Simulation summary

Task: estimate the DFT (r2SCAN) result for Ti3Au2Ga [#123].
Answer: interband imaginary permittivity ε″ at 0.5 eV 52, interband imaginary permittivity ε″ at 0.75 eV 41, interband imaginary permittivity ε″ at 1 eV 27, interband imaginary permittivity ε″ at 1.25 eV 23, interband imaginary permittivity ε″ at 1.5 eV 20 and interband imaginary permittivity ε″ at 2 eV 16

Task: estimate the r2SCAN+rVV10 result for KAsS3 [#4].
Answer: ΔEf -0.63 eV per atom

Q: What does DFT (r2SCAN) give for Nb4Mo11B20 [#71]?
A: The average Bader volume of Nb is 10.8 Å3, the average Bader volume of Mo is 12.6 Å3 and the average Bader volume of B is 8.0 Å3.

Q: What does DFT (r2SCAN) give for Hf2Ni3As3 [Pnma]?
A: The atomic volume is 15.1 Å^3/atom.